Calculated properties

compound, space group, system, functional, result
rhombohedral KIBr2, R-3m, -, vdW-DF-cx, effective mass of electrons 0.69 m_0
hexagonal ZrNi3Ge2, P63/mmc, -, r2SCAN+SOC, electronic density of states near the Fermi level (within about 0.4 eV) 0.602 states/eV per atom
tetragonal YSc2AlC, P4/mmm, "point defect V_Y×, 30-atom cell", HSE06, electronic density of states near the Fermi level (within about 0.4 eV) 0.361 states/eV per atom
rhombohedral CdInPS, R3m, -, PET-OMat-S+D3(BJ) (machine-learned potential), atomic volume 25.4 Å3/atom